Q: What does r2SCAN+rVV10 give for Sc₇CI₁₂ [R3]?
A: The energy above the convex hull is 0.0 meV per atom, the cohesive energy E_c is 4.04 eV/atom and the density ρ is 4.96 g/cm³.

Q: What does r²SCAN give for WCo3 [P-6m2]?
A: The volume-specific absorption cross-section σ_abs/V of a small sphere in H₂O (400–700 nm) is 9.7 μm²/μm³ and the volume-specific absorption cross-section σ_abs/V of a small sphere in H₂O (700–1350 nm) is 2.5 μm²/μm³.

Q: What does r2SCAN+rVV10 give for CsLiCeBr6 [P-31c]?
A: The electron occupation of the 5p subshell per cesium atom is 6.0, the DOS-weighted average of E − E_VBM over occupied Cs 5p states is -6.30 eV, the electron occupation of the 5d subshell per cerium atom is 2.0, the electron occupation of the 4f subshell per cerium atom is 1.0, the DOS-weighted average of E − E_VBM over occupied Ce 4f states is -0.54 eV and the electron occupation of the 4p subshell per bromine atom is 5.4.

Task: estimate the r2SCAN+rVV10 result for Tl₃AsBr₆ [P2₁/c].
Answer: average volume per atom 32.6 Å³/atom